Calculated properties

Crystal; Symmetry; System; Theory; Remark; Substitution energy E_sub [eV]
hexagonal YPd₂Al; P6₃/mmc, hexagonal; Ni atom occupying an Al lattice site (NiAl), 1 out of 8; DFT (PBEsol); doubtful; 1.52
RbKCuAs; P21/m; Ba substituting for Rb, 1 in 8; vdW-DF2; doubtful: it includes the strain energy of another functional's geometry; 0.36
AgP₂VS₆; -; Sb atom occupying a P lattice site (Sb_P) in a sheet, 1 out of 4; HSE06 hybrid DFT; not the ground state; 1.42
orthorhombic Sr₂MgRh₄Ge₃; C222, orthorhombic; Bi atom occupying a Ge lattice site (BiGe) (4-fold site), 1 out of 9; HSE06 hybrid DFT; -; 0.33
LaRhSi; P213; Sn substituting for Si, 1 in 8; HSE06 hybrid DFT; doubtful: it includes the strain energy of another functional's geometry; 0.79
trigonal HfZrS₃Te; P-3m1, trigonal; Br atom occupying a S lattice site (BrS) (site 3 of 3), 1 out of 18; optB88-vdW; doubtful: it includes the strain energy of another functional's geometry; 0.29
orthorhombic Sr₂Pt₃NiAl₄; C222, orthorhombic; Hf atom occupying a Sr lattice site (HfSr), 1 out of 6; r2SCAN+SOC; doubtful: it includes the strain energy of another functional's geometry; 0.96
WTi5C4Si2; P3m1; Ge substituting for Si (next to 6 Ti), 1 in 8; DFT (PBEsol); -; -0.06
monoclinic ZnAs₂; -; Pt atom occupying a Zn lattice site (PtZn) (site 2 of 2), 1 out of 8; PET-MAD-S 1.6+D3(BJ) (machine-learned potential); -; 0.68
NaCl-type SnSe; -; Ru atom occupying a Sn lattice site (RuSn), 1 out of 16; SevenNet-0 (machine-learned potential); -; 1.18
RuN2; Pnnm; Au substituting for Ru, 1 in 8; DFT (PBEsol); -; 2.39
CsMnF4; P4/n; Zn substituting for Mn, 1 in 4; r2SCAN+rVV10; -; 1.91
monoclinic Ge₃Si₇C₂; Cm, monoclinic; B atom occupying a C lattice site (BC) (next to 2 Ge and 2 Si), 1 out of 6; DFT (PBEsol); -; -0.63
monoclinic BeP₂; C2/c, monoclinic; Ir atom occupying a P lattice site (IrP) (site 1 of 5), 1 out of 16; DFT-LDA; doubtful: it includes the strain energy of another functional's geometry; 1.71
L12 Pt₃Al; -; Pd atom occupying a Pt lattice site (PdPt), 1 out of 24; r2SCAN+SOC; -; 0.10
tetragonal Ba₂IrGaN; P4/mmm, tetragonal; Sr atom occupying a Ba lattice site (SrBa), 1 out of 12; r2SCAN meta-GGA; -; 0.01